C18H16Br2N4 (P21/c, no. 14) by r2SCAN+rVV10 -> Br-site Vzz 72.1 ×10²¹ V/m², (Vxx − Vyy)/Vzz at the Br site 0.08, magnitude of CQ(Br) 538 MHz, highest zero-field quadrupole resonance frequency of the Br nuclei 269 MHz
La2Cu3Ag (Fmmm, no. 69) by DFT-r2SCAN -> Ag-site Vzz 11.5 ×10²¹ V/m², (Vxx − Vyy)/Vzz at the Ag site 0.05
TaPd12Cu6 (R-3) by DFT-r2SCAN -> Ta-site Vzz -3.36 ×10²¹ V/m², (Vxx − Vyy)/Vzz at the Ta site 0.00, magnitude of CQ(Ta) 257 MHz, highest zero-field quadrupole resonance frequency of the Ta nuclei 55.2 MHz, Cu-site Vzz 0.81 ×10²¹ V/m², (Vxx − Vyy)/Vzz at the Cu site 0.63
C10H6CuN4NiS4 (P42/mmc, no. 131) by r2SCAN+rVV10 -> S-site Vzz 16.9 ×10²¹ V/m², (Vxx − Vyy)/Vzz at the S site 0.24, magnitude of CQ(S) 28.4 MHz, highest zero-field quadrupole resonance frequency of the S nuclei 14.3 MHz
NbNiP (Pnma) by DFT-r2SCAN -> Nb-site Vzz 3.31 ×10²¹ V/m², (Vxx − Vyy)/Vzz at the Nb site 0.38, magnitude of CQ(Nb) 25.6 MHz, highest zero-field quadrupole resonance frequency of the Nb nuclei 4.22 MHz, Ni-site Vzz 1.66 ×10²¹ V/m², (Vxx − Vyy)/Vzz at the Ni site 0.28
LaY2Pd2 (P4/mbm, no. 127) by DFT-r2SCAN -> Pd-site Vzz -6.85 ×10²¹ V/m², (Vxx − Vyy)/Vzz at the Pd site 0.86, magnitude of CQ(Pd) 109 MHz, highest zero-field quadrupole resonance frequency of the Pd nuclei 29.6 MHz
LaNiSn (C2/m, no. 12) by DFT-r2SCAN -> La-site Vzz 5.07 ×10²¹ V/m², (Vxx − Vyy)/Vzz at the La site 0.02, magnitude of CQ(La) 25.2 MHz, highest zero-field quadrupole resonance frequency of the La nuclei 5.41 MHz, Ni-site Vzz 7.04 ×10²¹ V/m², (Vxx − Vyy)/Vzz at the Ni site 0.46
Sc2Pd5Sn (Pbam, no. 55) by DFT-r2SCAN -> Sc-site Vzz -0.36 ×10²¹ V/m², (Vxx − Vyy)/Vzz at the Sc site 0.05, magnitude of CQ(Sc) 1.89 MHz, highest zero-field quadrupole resonance frequency of the Sc nuclei 0.406 MHz, Sn-site Vzz 7.89 ×10²¹ V/m², (Vxx − Vyy)/Vzz at the Sn site 0.70
Sr2CuAuP2 (P-6m2, no. 187) by DFT-r2SCAN -> Sr-site Vzz -1.87 ×10²¹ V/m², (Vxx − Vyy)/Vzz at the Sr site 0.00, magnitude of CQ(Sr) 13.8 MHz, highest zero-field quadrupole resonance frequency of the Sr nuclei 2.29 MHz, Cu-site Vzz 10.5 ×10²¹ V/m², (Vxx − Vyy)/Vzz at the Cu site 0.00
NiGaCm3S7 (P63, no. 173) by DFT-r2SCAN -> Ni-site Vzz 1.40 ×10²¹ V/m², (Vxx − Vyy)/Vzz at the Ni site 0.01, magnitude of CQ(Ni) 5.47 MHz, highest zero-field quadrupole resonance frequency of the Ni nuclei 2.74 MHz, Ga-site Vzz -0.121 ×10²¹ V/m², (Vxx − Vyy)/Vzz at the Ga site 0.29
CaOs2P2 (I4/mmm, no. 139) by DFT-r2SCAN -> Ca-site Vzz -2.01 ×10²¹ V/m², (Vxx − Vyy)/Vzz at the Ca site 0.00, magnitude of CQ(Ca) 1.98 MHz, highest zero-field quadrupole resonance frequency of the Ca nuclei 0.425 MHz, P-site Vzz 3.21 ×10²¹ V/m², (Vxx − Vyy)/Vzz at the P site 0.00
Mg2AgAl3 (R-3m, no. 166) by DFT-r2SCAN -> Al-site Vzz -0.40 ×10²¹ V/m², (Vxx − Vyy)/Vzz at the Al site 1, magnitude of CQ(Al) 1.43 MHz, highest zero-field quadrupole resonance frequency of the Al nuclei 0.379 MHz
CuAu14In (Amm2, no. 38) by DFT-r2SCAN -> Cu-site Vzz 1.90 ×10²¹ V/m², (Vxx − Vyy)/Vzz at the Cu site 0.21, magnitude of CQ(Cu) 10.1 MHz, highest zero-field quadrupole resonance frequency of the Cu nuclei 5.09 MHz
Bi2NiGeO6 (R3, no. 146) by r2SCAN+U -> Ni-site Vzz 0.22 ×10²¹ V/m², (Vxx − Vyy)/Vzz at the Ni site 0.19, magnitude of CQ(Ni) 0.873 MHz, highest zero-field quadrupole resonance frequency of the Ni nuclei 0.439 MHz, Ge-site Vzz 1.40 ×10²¹ V/m², (Vxx − Vyy)/Vzz at the Ge site 0.01
Fe4Rh5 (I4/mmm, no. 139) by DFT-r2SCAN -> Fe-site Vzz -1.99 ×10²¹ V/m², (Vxx − Vyy)/Vzz at the Fe site 0.20
Gd2Sc2Ga2O (I4/mmm, no. 139) by DFT-r2SCAN -> Gd-site Vzz 6.24 ×10²¹ V/m², (Vxx − Vyy)/Vzz at the Gd site 0.00, magnitude of CQ(Gd) 192 MHz, highest zero-field quadrupole resonance frequency of the Gd nuclei 95.8 MHz, Sc-site Vzz -2.50 ×10²¹ V/m², (Vxx − Vyy)/Vzz at the Sc site 0.00